DFT results

compound	space group	system	functional	result
In₃P₂As	I4̄m2	-	r2SCAN meta-GGA	formation energy -0.37 eV atom⁻¹
MgHfPtZn	F4̄3m	-	r2SCAN meta-GGA	resistivity ρ at 300 K 42.1 μΩ-cm
Cs₂AuCl	Cmcm	+1.2% biaxial strain parallel to (001)	HSE06 hybrid DFT	length of lattice vector a 5.090 Å; b-axis lattice constant 27.85 Å; lattice parameter c 4.992 Å; calculated density 4.677 g/cm3; average nearest-neighbor distance 3.382 Å; min. Cs–1NN distance 3.485 Å
CuGeSbTe	R3m	-	HSE06 hybrid DFT	average volume per atom 27.3 A^3/atom